According to RPBE//rev-vdW-DF2, the reaction IrCl(CO)3(g) + 3/2 HCHO(g) → Ir(s) + 9/2 CO(g) + H2(g) + HCl(g) (remark: this method missed its lab check, putting depositions too far uphill) has a reaction energy from total electronic energies of 2.56 eV, a ΔrG at 200 °C, pi = 1 bar for every gas of -0.37 eV, a ΔrG at 300 °C, pi = 1 bar for every gas of -0.89 eV and a ΔrG at 400 °C, pi = 1 bar for every gas of -1.42 eV.

At the RPBE//rev-vdW-DF2 level, the reaction MoCl5(g) + 5/4 CH3OH(g) → Mo(s) + 5/4 CO(g) + 5 HCl(g) (remark: this method missed its lab check, putting depositions too far uphill) shows a reaction energy from total electronic energies of 2.28 eV, a ΔrG at 200 °C, pi = 1 bar for every gas of -0.76 eV, a ΔrG at 300 °C, pi = 1 bar for every gas of -1.28 eV and a ΔrG at 400 °C, pi = 1 bar for every gas of -1.80 eV.

At the RPBE//rev-vdW-DF2 level, the reaction WOCl4(g) + 2 SiCl4(g) + 7 H2(g) → WSi2(s) + 12 HCl(g) + H2O(g) (remark: this method missed its lab check, putting depositions too far uphill) shows a reaction energy from total electronic energies of 5.80 eV, a ΔrG at 200 °C, pi = 1 bar for every gas of 3.61 eV, a ΔrG at 300 °C, pi = 1 bar for every gas of 3.11 eV and a ΔrG at 400 °C, pi = 1 bar for every gas of 2.62 eV.

According to rev-vdW-DF2, the reaction Ru(acac)2(CO)2(g) + 18 N2O(g) → Ru(s) + 12 CO2(g) + 7 H2(g) + 18 N2(g) (acac: acetylacetonate) (remark: this method missed its lab check, putting depositions too far uphill) has a reaction energy from total electronic energies of -39.25 eV, a ΔrG at 200 °C, pi = 1 bar for every gas of -53.19 eV, a ΔrG at 300 °C, pi = 1 bar for every gas of -55.63 eV and a ΔrG at 400 °C, pi = 1 bar for every gas of -58.13 eV.

At the rev-vdW-DF2 level, the reaction Co(Me-amd)2(g) + AlI3(g) → CoAl(s) + 2 CH3CN(g) + 2 HCN(g) + H2(g) + 3/2 I2(g) + 2 CH4(g) (Me-amd: N,N'-dimethylacetamidinate) (remark: this method missed its lab check, putting depositions too far uphill) shows a reaction energy from total electronic energies of 4.12 eV, a ΔrG at 200 °C, pi = 1 bar for every gas of -0.72 eV, a ΔrG at 300 °C, pi = 1 bar for every gas of -1.59 eV and a ΔrG at 400 °C, pi = 1 bar for every gas of -2.45 eV.

At the rev-vdW-DF2 level, the reaction Ni(Me-amd)2(g) + SiH2I2(g) → NiSi(s) + 2 HMe-amd(g) + I2(g) (HMe-amd: N,N'-dimethylacetamidine, Me-amd: N,N'-dimethylacetamidinate) (remark: this method missed its lab check, putting depositions too far uphill) shows a reaction energy from total electronic energies of -1.20 eV, a ΔrG at 200 °C, pi = 1 bar for every gas of -1.62 eV, a ΔrG at 300 °C, pi = 1 bar for every gas of -1.74 eV and a ΔrG at 400 °C, pi = 1 bar for every gas of -1.85 eV.

At the rev-vdW-DF2 level, the reaction Ru(tmm)(CO)3(g) + 2 SiH3Cl(g) → RuSi(s) + SiCl2(g) + 2 C2H4(g) + 3 CO(g) + 2 H2(g) (tmm: trimethylenemethane) (remark: this method missed its lab check, putting depositions too far uphill) shows a reaction energy from total electronic energies of 2.61 eV, a ΔrG at 200 °C, pi = 1 bar for every gas of -0.99 eV, a ΔrG at 300 °C, pi = 1 bar for every gas of -1.69 eV and a ΔrG at 400 °C, pi = 1 bar for every gas of -2.39 eV.

According to rev-vdW-DF2, the reaction 3/2 Mo(s) + MoCl5(g) → 5/2 MoCl2(s) (remark: this method missed its lab check, putting depositions too far uphill) has a reaction energy from total electronic energies of -3.11 eV, a ΔrG at 200 °C, pi = 1 bar for every gas of -1.89 eV, a ΔrG at 300 °C, pi = 1 bar for every gas of -1.65 eV and a ΔrG at 400 °C, pi = 1 bar for every gas of -1.41 eV.